{"compound": "La5Ge3N9", "space_group": "Aea2", "method": "HSE06 hybrid DFT", "calculated bandgap [eV]": 3.1}
{"compound": "monoclinic Pd2AsSe", "space_group": "P2_1/c", "method": "r2SCAN meta-GGA", "ħω_p [eV]": 2.91, "root-mean-square Fermi velocity [×10⁵ m/s]": 3.59, "λ × ρ0 [×10⁻¹⁶ Ω m²]": 22.4, "lowest Drude plasma frequency [eV]": 2.30, "maximum Drude plasma frequency [eV]": 3.69, "ρ0λ along the best axis [×10⁻¹⁶ Ω m²]": 14.6}
{"compound": "tetragonal MgPd14Sb", "space_group": "P4/mmm", "method": "r2SCAN meta-GGA", "electronic density of states at the Fermi level N(EF) [per eV per atom]": 1.04}
{"compound": "LiTlThSe3", "space_group": "Cmcm", "method": "r2SCAN+rVV10", "me* along a [m0]": 0.53, "electron effective mass along [010] [m0]": 0.79, "me* along c [m0]": 2.1}
{"compound": "tetragonal CePd2P2", "space_group": "I4/mmm", "method": "r2SCAN meta-GGA", "mean imaginary part of the interband dielectric function from 800 to 2500 nm": 24}
{"compound": "triclinic Zr2ON2", "space_group": "P1", "method": "r2SCAN meta-GGA", "shear modulus μ [GPa]": 98.9, "E [GPa]": 257, "Poisson coefficient": 0.30, "density ρ [g cm⁻³]": 5.76, "hydrostatic bulk modulus [GPa]": 212, "AU": 0.03}
{"compound": "tetragonal LaRhIrAs2", "space_group": "P4/nmm", "method": "r2SCAN meta-GGA", "average Bader charge of La [e]": 1.61, "average Bader charge of Rh [e]": -0.40, "average Bader charge of Ir [e]": -0.82, "average Bader charge of As [e]": -0.20}
{"compound": "monoclinic K2NpGeS4", "space_group": "P2/m", "method": "r2SCAN+rVV10", "closest Np–S contact distance [Å]": 2.66, "closest Ge–S contact distance [Å]": 2.74, "closest K–S contact distance [Å]": 3.13}